Calculated properties

Calculations on a substitutional Ru impurity in diamond (C) (charge -1, spin 1/2, about C3v symmetry, nucleus: C with 3 C at 1.49 to 1.51 Å and 1 Ru at 1.83 Å, 1.83 Å from the atom with the most spin, mean of 3 alike) with HSE06 hybrid DFT yield a principal ¹³C hyperfine coupling constant of smallest magnitude of 1.34 MHz, a principal ¹³C hyperfine coupling constant of intermediate magnitude of -4.38 MHz, an A(¹³C) principal value (largest in magnitude) of -5.46 MHz and a core-polarization contribution to the ¹³C isotropic hyperfine coupling constant of -1.28 MHz.